Calculated properties

ωB97X-D3(BJ) predicts that the transition state of the gas-phase ligand exchange BBr3 + BCl3 → BBr2Cl + BBrCl2 (singlet path, step 2 of 2) has a B-Br distance (bond that the reaction breaks) of 2.31 Å, a B-Br Mayer bond order (bond that the reaction breaks) of 0.59, a B-Cl distance (bond that the reaction breaks) of 2.26 Å, a B-Cl Mayer bond order (bond that the reaction breaks) of 0.49, a B-Cl distance (bond that the reaction forms) of 1.86 Å and a B-Cl Mayer bond order (bond that the reaction forms) of 0.99. ωB97X-D3(BJ) gives the protolytic elimination of HBr from BHBr2 + H2 to form BH2Br in the gas phase a B-Br distance (reacting bond in the first reactant) of 1.89 Å, a B-Br Mayer bond order (reacting bond in the first reactant) of 1.34, a Hirshfeld charge on the B in the first reactant of 0.12 e, a H-H distance (reacting bond in the second reactant) of 0.76 Å and a H-H Mayer bond order (reacting bond in the second reactant) of 1.00. ωB97X-D3(BJ) gives the reactant complex of the gas-phase ligand exchange TaH3Br2 + BH3 → TaH4Br + BH2Br (singlet) a B-Br distance (bond that the reaction forms) of 3.60 Å and a B-Br Mayer bond order (bond that the reaction forms) of 0.00.